Calculated properties

In2Ga2SSe3 (P3m1) was studied in LDA (remark: doubtful: it includes the strain energy of another functional's geometry), where its formation enthalpy equals -0.52 eV/atom. Al4PAs3 (Amm2) was studied in LDA, where its formation enthalpy equals -0.53 eV/atom. K5NiP2 (P63/mmc) was studied in PBE, where its formation enthalpy equals -0.25 eV/atom. PZT 50/50 (Pb2ZrTiO6) (I4/m) was studied in r²SCAN, where its formation enthalpy equals -2.61 eV/atom.